crystal	system	theory	remark	result
decomposition Mo((CH3)3CN)2(N(CH3)2)2(a) → Mo(CH3C(CH2)(CH3)N)((CH3)3CN)(N(CH3)2)2(a) + H(a) on pre-covered Mo(110), 4.6 CO nm⁻²	cell cross-section 1.75 nm^2	RPBE//rev-vdW-DF2	-	activation barrier from the adsorbed reactant 0.93 eV; energy of the transition state less that on the clean surface, both relative to the gas 0.27 eV
reaction Ru(dmpd)2* → Ru(CH3C(CH)CHC(CH2)CH3)(dmpd)* + H* on Ru(10-15) precovered with 5.9 O per nm²	1.69 nm² cell, dmpd: 2,4-dimethylpentadienyl	RPBE//rev-vdW-DF2	the layer rearranges into a higher form than its reference, and a lower one may exist; the search may have missed a lower arrangement of the layer; the reactant is unbound in this method, so this means little	activation barrier from the adsorbed reactant 0.56 eV
Ir(CH2CHCH2)(CO)3* → Ir(CH2CCH2)(CO)3* + H* on Ir(211) with 5.5 × 10¹⁴ H atoms/cm² present beforehand	cell cross-section 1.82 nm^2	optB88-vdW//rev-vdW-DF2	the same calculation in rev-vdW-DF2 missed its lab check on clean surfaces' barriers; an adsorbed state may be short-lived; it may split as it lands	activation barrier from the adsorbed reactant 0.34 eV
reaction Sc(Me-amd)Cp2* → ScCp2* + Me-amd* on Al/Sc-terminated Al3Sc(111) precovered with 2.0 Me-amd per nm²	2.03 nm² cell, Me-amd: N,N'-dimethylacetamidinate	optB88-vdW//rev-vdW-DF2	the same calculation in rev-vdW-DF2 missed its lab check on clean surfaces' barriers	activation barrier from the adsorbed reactant 2.52 eV; energy of the transition state relative to the gas-phase reactant 1.41 eV
the reaction Cu(CH3C(O)CHC(CH2)O)* → Cu* + CH3C(O)CHC(CH2)O* on Al/Cu-terminated η2-CuAl(001) (axes b < c < a)	-	optB88-vdW//rev-vdW-DF2	the same calculation in rev-vdW-DF2 missed its lab check	activation barrier from the adsorbed reactant 0.56 eV
SiH4* dissociation into SiH3* and H* on Si-terminated Mo3Si(110) with 7.4 preadsorbed Br atoms per nm²	cell cross-section 1.35 nm^2	RPBE//rev-vdW-DF2	-	activation barrier from the adsorbed reactant 1.38 eV; energy of the transition state relative to the gas-phase reactant 1.48 eV
reaction SiCH3* → CH3* + Si* on Mo/Si-terminated tetragonal MoSi2(110)	-	rev-vdW-DF2	this method missed its lab check	activation barrier from the adsorbed reactant 1.05 eV
reaction SiH3CH3* → CH3* + SiH3* on Ni-terminated δ-Ni2Si(100) (axes b < a < c) precovered with 5.7 CO per nm²	cell cross-section 1.05 nm^2	rev-vdW-DF2	this method missed its lab check on clean surfaces' barriers; the layer rearranges into a higher form than its reference, and a lower one may exist; only an estimate, as no saddle converged	activation barrier from the adsorbed reactant 1.81 eV; reverse activation barrier from the separately adsorbed products 1.44 eV; energy of the transition state relative to the gas-phase reactant 0.42 eV